Simulation summary

| formula | symmetry | case | method | remark | result | observed |
|---|---|---|---|---|---|---|
| ordered Sn0.75Ge0.25O2 | Cm | - | r²SCANh | - | computed maximum bandgap in the neighbourhood of the Fermi energy 3.555 eV; computed gap between the highest occupied and lowest unoccupied levels 3.555 eV | - |
| Cd4Hg2S3Se3 | Pmm2 | As at the Se position (AsSe) (site 1 of 3), 1-in-6 replacement | TASK | - | computed maximum bandgap in the neighbourhood of the Fermi energy 1.120 eV; computed gap between the highest occupied and lowest unoccupied levels 0.000 eV | - |
| Ti2Si5C7 | R3m | N at the C position (NC) (site 6 of 7), with 14.3% nitrogen | GGA-PBEsol | doubtful | computed maximum bandgap in the neighbourhood of the Fermi energy 0.598 eV | - |
| ordered Ga0.25Al0.75Sb | I-42m | - | HSE | - | computed maximum bandgap in the neighbourhood of the Fermi energy 1.388 eV; computed gap between the highest occupied and lowest unoccupied levels 1.388 eV | - |
| Sr3Ca15Bi2Te16 | C2/m | pair in the middle configuration | r²SCAN | doubtful: a missing or small moment may come from starting with too little spin, or none | computed maximum bandgap in the neighbourhood of the Fermi energy 1.437 eV; computed gap between the highest occupied and lowest unoccupied levels 0.000 eV | - |
| In2Ga3AlAs6 | P2 | neutral In vacancy (VIn), 24 atoms per supercell | mBJ | - | computed maximum bandgap in the neighbourhood of the Fermi energy 0.938 eV; computed gap between the highest occupied and lowest unoccupied levels 0.000 eV | - |
| α-Li2O | - | Mo at the Li position (MoLi), 1-in-32 replacement | HSE | - | computed maximum bandgap in the neighbourhood of the Fermi energy 2.358 eV; computed gap between the highest occupied and lowest unoccupied levels 2.358 eV; total magnetization of the cell 5 μB | undoped Li2O (Fm-3m): band gap = 8.0 eV (single crystal) |
| B6P2AsSb3 | P3m1 | neutral Sb vacancy (VSb) (site 2 of 3), 48 atoms per supercell | r²SCANh | - | computed maximum bandgap in the neighbourhood of the Fermi energy 0.830 eV; computed gap between the highest occupied and lowest unoccupied levels 0.830 eV; total magnetization of the cell 1 μB; max. atomic spin moment m_s 0.325 μB | - |